Simulation summary

r2SCAN+rVV10 shifted to the HSE06 gap gives PbAuF$_{5}$ (C2/c) a zero-frequency electronic refractive index of 1.79, an ε$_{∞}$ of 3.20, a refractive index at a wavelength of 589 nm of 1.84, a double refraction at long wavelengths of 0.210, an optical anisotropy Δn (589 nm) of 0.264 and an energy at which direct absorption first reaches 1 per micrometre of 2.74 eV.
r2SCAN+rVV10 shifted to the HSE06 gap gives C$_{2}$H$_{14}$F$_{4}$O$_{5}$SZr (P$\bar{1}$) a zero-frequency electronic refractive index of 1.55, an ε$_{∞}$ of 2.40, a refractive index at a wavelength of 589 nm of 1.56, a double refraction at long wavelengths of 0.073, an optical anisotropy Δn (589 nm) of 0.076 and an Abbe number (ν$_{d}$) of 63.
r2SCAN shifted to the HSE06 gap gives Sc$_{2}$GeO$_{5}$ (C2/c) a zero-frequency electronic refractive index of 1.88, an ε$_{∞}$ of 3.53, a refractive index at a wavelength of 589 nm of 1.91, a double refraction at long wavelengths of 0.039, an optical anisotropy Δn (589 nm) of 0.042 and an Abbe number (ν$_{d}$) of 42.
r2SCAN+rVV10 shifted to the HSE06 gap predicts that CsCeSnS4 (P21/m) has a zero-frequency electronic refractive index of 2.04, an ε$_{∞}$ of 4.16, a refractive index at a wavelength of 589 nm of 2.09, a double refraction at long wavelengths of 0.078, an optical anisotropy Δn (589 nm) of 0.090 and an Abbe number (ν$_{d}$) of 28.
r2SCAN shifted to the HSE06 gap gives CmSb3O9 (Cmcm) a zero-frequency electronic refractive index of 1.94, an ε$_{∞}$ of 3.78, a refractive index at a wavelength of 589 nm of 1.98, a double refraction at long wavelengths of 0.085, an optical anisotropy Δn (589 nm) of 0.088 and an Abbe number (ν$_{d}$) of 35.
r2SCAN+U shifted to the HSE06 gap gives Ca2CrSbO6 (P21/m) a zero-frequency electronic refractive index of 1.97, an ε$_{∞}$ of 3.90, a refractive index at a wavelength of 589 nm of 2.02, a double refraction at long wavelengths of 0.021, an optical anisotropy Δn (589 nm) of 0.024 and an Abbe number (ν$_{d}$) of 33.
r2SCAN+U shifted to the HSE06 gap gives Ba$_{4}$YCo$_{3}$O$_{12}$ (Cm) a zero-frequency electronic refractive index of 2.44, an ε$_{∞}$ of 5.94, a refractive index at a wavelength of 589 nm of 2.72, a double refraction at long wavelengths of 0.176, an optical anisotropy Δn (589 nm) of 0.236 and an energy at which direct absorption first reaches 1 per micrometre of 1.73 eV.
r2SCAN+rVV10 shifted to the HSE06 gap predicts that TlPaI$_{6}$ (C2/m) has a zero-frequency electronic refractive index of 2.19, an ε$_{∞}$ of 4.81, a refractive index at a wavelength of 589 nm of 2.39, a double refraction at long wavelengths of 0.084, an optical anisotropy Δn (589 nm) of 0.126 and an energy at which direct absorption first reaches 1 per micrometre of 2.69 eV.
r2SCAN shifted to the HSE06 gap predicts that Sr2TeF2 (I4/mmm) has a zero-frequency electronic refractive index of 2.06, an ε$_{∞}$ of 4.26, a refractive index at a wavelength of 589 nm of 2.16, a double refraction at long wavelengths of 0.130, an optical anisotropy Δn (589 nm) of 0.176 and an Abbe number (ν$_{d}$) of 15.
r2SCAN shifted to the HSE06 gap predicts that CuMg(SeO$_{4}$)$_{2}$ (P2$_{1}$/c) has a zero-frequency electronic refractive index of 1.74, an ε$_{∞}$ of 3.03, a refractive index at a wavelength of 589 nm of 1.77, a double refraction at long wavelengths of 0.054, an optical anisotropy Δn (589 nm) of 0.065 and an Abbe number (ν$_{d}$) of 39.
r2SCAN+U shifted to the HSE06 gap gives alpha-iron(II) molybdate (C2/m) a zero-frequency electronic refractive index of 2.35, an ε$_{∞}$ of 5.51, a refractive index at a wavelength of 589 nm of 2.81, a double refraction at long wavelengths of 0.057, an optical anisotropy Δn (589 nm) of 0.403 and an energy at which direct absorption first reaches 1 per micrometre of 2.08 eV.
r2SCAN+rVV10 shifted to the HSE06 gap gives Ca$_{2}$P$_{2}$Se$_{6}$ (R$\bar{3}$) a zero-frequency electronic refractive index of 2.42, an ε$_{∞}$ of 5.83, a refractive index at a wavelength of 589 nm of 2.56, a double refraction at long wavelengths of 0.250, an optical anisotropy Δn (589 nm) of 0.291 and an Abbe number (ν$_{d}$) of 12.